| formula | space group | method | energy of mixing from BaCa2PSb and BaCa2PAs in the P4mm structure [meV/atom] | hole mass (harmonic mean over directions) [m_e] |
|---|---|---|---|---|
| Ba2Ca4P2SbAs | I4mm | LDA | 2.189 | 1.655 |